At the r2SCAN+rVV10 level, the monoclinic CsCu$_2$Sc$_3$Te$_6$(010) surface [C2/m, No. 12] (terminated by CsCu$_2$Sc$_3$Te$_6$ over CsCu$_2$Sc$_3$Te$_6$) shows a change in distance of the outermost Cu atoms from the slab midplane on relaxation of -0.64 Å, a change in distance of the outermost Sc atoms from the slab midplane on relaxation of -0.37 Å and a change in distance of the outermost Cs atoms from the slab midplane on relaxation of 0.13 Å.

At the HSE06 hybrid DFT level, the (10-10) surface of AlRhO3 [P63/mmc] (ending in AlO2 over Rh2O2, from the bulk band edges) shows a CBM depth below vacuum of 2.56 eV.

At the r2SCAN meta-GGA level, the neutral rhodium vacancy (VRh) in rhombohedral Rh$_3$In$_2$S$_2$ [R-3m, No. 166] (Rh-rich growth conditions) shows a defect formation enthalpy ΔH$_f$ of 1.70 eV.

According to r2SCAN with HSE06 band edges, a copper antisite on the indium site (CuIn) in monoclinic ordered CuInSe$_{1.5}$S$_{0.5}$ [C2, No. 5] (remark: further charges may be stable) has an unpaired-electron count n$_{unp}$ at a net charge of 0 of 2 and an unpaired-electron count n$_{unp}$ at a net charge of -2 of 0.00.

At the r2SCAN+rVV10 with HSE06 band edges level, the oxygen vacancy (VO) in triclinic C$_{15}$H$_{18}$N$_2$O$_2$S [P-1, No. 2] (Wyckoff site 2i, x = 0.37, y = 0.4, z = 0.71) shows a ZPL (e⁻ capture at q = +1) of 3.60 eV, a d$_{FC}$ (electron capture, initial charge state +1) of 0.32 eV, an average phonon energy for electron capture in charge state +1 of 116 meV, a classical barrier height E$_b$ for radiationless electron capture at defect charge +1 of 8.51 eV, an emission peak energy for radiative electron capture in charge state +1 of 3.29 eV and a free-to-bound emission linewidth at 300 K (electron capture in charge state +1) of 0.46 eV.

At the HSE06 hybrid DFT level, the (1110) surface of Mg2Cd3Se5 [I-4m2] (ending in Mg2Cd3Se5 over Mg2Cd3Se5, from the bulk band edges) shows an ionization energy of 6.48 eV.

At the r2SCAN with HSE06 band edges level, a phosphorus-on-sulfur substitution (PS) in tetragonal ordered BeSe$_{0.5}$S$_{0.5}$ [I-42d, No. 122] (under the most favorable growth conditions for the defect) shows a formation energy E$_f$ of the defect with charge +3 for a Fermi level at the top of the valence band of 2.06 eV, a formation energy E$_f$ of the defect with charge +2 for a Fermi level at the top of the valence band of 1.57 eV, a formation energy E$_f$ of the defect with charge +1 for a Fermi level at the top of the valence band of 1.12 eV, a formation energy E$_f$ of the defect with charge 0 for a Fermi level at the top of the valence band of 1.28 eV and a formation energy E$_f$ of the defect with charge -1 for a Fermi level at the top of the valence band of 2.48 eV.

At the HSE06 hybrid DFT level, Sb on Si's site next to interstitial Si in diamond cubic Si [Fd-3m] shows a charge-state transition level (2+/3+) referenced to the VBM of 0.27 eV and a charge-state transition level (2+/3+) under the CBM of 0.87 eV.

At the r2SCAN+rVV10 with HSE06 band edges level, a phosphorus antisite on the selenium site (PSe) in tetragonal AgIn$_2$PSe$_2$ [I-4m2, No. 119] shows an unpaired-electron count n$_{unp}$ at a net charge of 0 of 1 and an unpaired-electron count n$_{unp}$ at a net charge of -1 of 0.00.

According to HSE06 hybrid DFT, an antimony-on-germanium substitution (SbGe) in tetragonal Sr$_3$GeO$_5$ [P4/ncc, No. 130] has a charge-state transition level (−/+) referenced to the VBM of 2.55 eV and a charge-state transition level (−/+) under the CBM of 2.08 eV.

According to r2SCAN meta-GGA, the monoclinic Sr$_2$PdIrO$_6$(100) surface [C2/m, No. 12] (terminated by Sr over O) (remark: The ionisation energy lies outside the usual range, so it may be wrong) has a sphere-integrated magnetic moment of the topmost oxygen atoms of 0.28 μB and a sphere-integrated magnetic moment of the topmost iridium atoms of 1.01 μB.

At the r2SCAN meta-GGA level, the (101) surface of K3Cu2F7 [I4/mmm] (ending in F over K and F) shows a workfunction of 5.38 eV.

According to r2SCAN meta-GGA, the (100) surface of LiCaSi2 [Pnma] (ending in 2 Li over Ca) has a workfunction of 2.89 eV.

At the r2SCAN meta-GGA level, Bi as a dilute alloying solute in hexagonal YMgAg [P-62m, No. 189] (remark: it replaces Ag; with a chemical potential of -0.63 eV for the replaced atom) shows an enthalpy of dissolution of the solute from its elemental form of -2.09 eV.

According to r2SCAN+rVV10, the (001) surface of BiInTe [Pnma] (ending in Te over Bi, In and Te) has a γ$_{surf}$ of 0.40 J/m².

At the r2SCAN with HSE06 band edges level, a lithium-on-zinc substitution (LiZn) in orthorhombic Rb$_2$ZnH$_4$ [Pnma, No. 62] (reservoirs: phases into which the host would decompose) shows a formation energy for E$_F$ in the middle of the band gap of 1.55 eV.

At the r2SCAN meta-GGA level, the orthorhombic BeGeN$_2$(010) surface [Pna2$_1$, No. 33] (terminated by BeGeN$_2$ over BeGeN$_2$, from the bulk band edges) shows an ionization energy of 6.42 eV.

At the r2SCAN+rVV10 with HSE06 band edges level, a nickel-on-magnesium substitution (NiMg) in orthorhombic SrCaMgSbAs [Cmc2$_1$, No. 36] (under the most favorable growth conditions for the defect) shows a formation energy for E$_F$ in the middle of the band gap of 1.30 eV.

At the HSE06 hybrid DFT level, the beryllium vacancy (VBe) in cubic ZnBe$_3$Te$_4$ [P-43m, No. 215] shows a charge-state transition level (−/0) referenced to the VBM of 0.38 eV, a charge-state transition level (−/0) under the CBM of 2.33 eV, a charge-state transition level (2−/−) referenced to the VBM of 0.70 eV and a charge-state transition level (2−/−) under the CBM of 2.01 eV.

At the r2SCAN with HSE06 band edges level, Al on Sn's site in Al4SnO7 [Pmn21] shows an unpaired-electron count n$_{unp}$ at a net charge of +1 of 0.00, an unpaired-electron count n$_{unp}$ at a net charge of 0 of 1 and an unpaired-electron count n$_{unp}$ at a net charge of -1 of 0.00.

According to r2SCAN meta-GGA, the tetragonal LaRu$_2$P$_2$(001) surface [I4/mmm, No. 139] (terminated by P over 2 Ru) has a workfunction of 5.01 eV.

At the r2SCAN with HSE06 band edges level, an indium-on-carbon substitution (InC) in orthorhombic Si$_2$(CN$_2$)N$_2$ [Aea2, No. 41] (reservoirs: phases into which the host would decompose) (remark: further charges may be stable) shows a formation energy E$_f$ of the defect with charge +3 for a Fermi level at the top of the valence band of 3.35 eV, a formation energy E$_f$ of the defect with charge +2 for a Fermi level at the top of the valence band of 2.89 eV, a formation energy E$_f$ of the defect with charge +1 for a Fermi level at the top of the valence band of 3.88 eV, a formation energy E$_f$ of the defect with charge 0 for a Fermi level at the top of the valence band of 4.82 eV and a formation energy E$_f$ of the defect with charge -1 for a Fermi level at the top of the valence band of 7.15 eV.

At the r2SCAN meta-GGA level, the (0001) surface of SrHf(BO3)2 [R-3] (ending in half a plane of Sr over BO3, from the bulk band edges) shows a CBM depth below vacuum of -0.89 eV.

At the r2SCAN meta-GGA level, a self-trapped hole polaron in orthorhombic LaInO$_3$ [Pnma, No. 62] shows a polaron binding energy of 0.24 eV, a trap level above the valence band edge of 1.19 eV, a distortion energy E$_{dist}$ of 0.95 eV and a migration barrier of 0.17 eV.